Within r2SCAN+rVV10, the (001) tetragonal GeO2 surface (thickness t = 8.7 Å) is found to have an electron affinity χ of 6.54 eV. The (100) surface of stishovite (SiO2) (P42/mnm) (10.5 Å film) was studied in revPBE, where its electron affinity χ equals 3.58 eV. When SiO2 (amorphous) is measured, the electron affinity is 0.9 eV (300 K, approximate). the (010) cotunnite-type CaF2 surface (thickness t = 8.9 Å) was studied in PBEsol+D3(BJ), where its electron affinity χ equals 1.12 eV. Within LDA, the (010) surface of Be2CdZnTe3Se (Cm) (4.1 Å film) is found to have an electron affinity χ of 2.97 eV. Within HSE, a (110) film of AlP (about 10 Å thick) is found to have an electron affinity χ of 4.55 eV. The (001) surface of MgGeO2 (Pnma) (5.0 Å film) was studied in GGA-PBEsol, where its electron affinity χ equals 3.04 eV. Within GGA-PBE, the (101) Bi2O2Se surface (I4/mmm) (thickness t = 3.7 Å) is found to have an electron affinity χ of 3.43 eV. Within MS2, a 2D form of ordered GaSe0.625S0.375 is found to have an electron affinity χ of 3.66 eV. Within GGA-PBEsol, the (010) LiPbOI surface (C2/m) (thickness t = 10.1 Å) is found to have an electron affinity χ of 3.17 eV. Within HSE06+D3(BJ), the (11-20) surface of GaAlP2 (P3m1) (3.8 Å film) is found to have an electron affinity χ of 3.54 eV. Within HSE, a (110) surface slab of AlAs (t ≈ 14 Å, outermost As atoms replaced with Sb) is found to have an electron affinity χ of 4.21 eV. The (11-20) surface of InGaNAs (P3m1) (7.4 Å film) was studied in RPBE, where its electron affinity χ equals 4.28 eV. the (11-20) MgTiNi2Bi2 surface (R3m) (thickness t = 8.6 Å) was studied in GGA-PBEsol, where its electron affinity χ equals 4.09 eV. The (11-20) surface of CdHgSSe (R3m) (8.6 Å film) was studied in GGA-PBE, where its electron affinity χ equals 4.64 eV. Within rev-vdW-DF2, a sheet of InBr (Cmcm) (2 layers) is found to have an electron affinity χ of 3.16 eV. A 2D form of Sb2Se2Te (R3m) (1L) was studied in HSE (remark: doubtful), where its electron affinity χ equals 4.70 eV. the (010) Al3PAs2 surface (Cc) (thickness t = 11.9 Å) was studied in GGA-PBE, where its electron affinity χ equals 4.52 eV. the (010) SnSi4C2Ge3 surface (Cm) (thickness t = 3.6 Å) was studied in GGA-PBE, where its electron affinity χ equals 3.90 eV. Within GGA-PBE, the (11-20) AuInSe2 surface (R3m) (thickness t = 8.6 Å) is found to have an electron affinity χ of 4.18 eV. Within HSE, a neutral tin-site vacancy in a sheet of SnSe2 (+1.5% in-plane biaxial strain, 36-atom supercell) is found to have an electron affinity χ of 5.12 eV. the (100) KGaF4 surface (I-4m2) (thickness t = 14.9 Å) was studied in GGA-PBEsol, where its electron affinity χ equals 3.86 eV. The (010) surface of Ba2LaNbO6 (C2/m) (9.2 Å film) was studied in GGA-PBEsol, where its electron affinity χ equals 2.57 eV. A sheet of MnPtSeS3 was studied in GGA-PBE (remark: doubtful), where its electron affinity χ equals 5.51 eV. Within GGA-PBE, the (0001) surface of Rh2O3 (R-3c) (9.3 Å film) is found to have an electron affinity χ of 4.52 eV.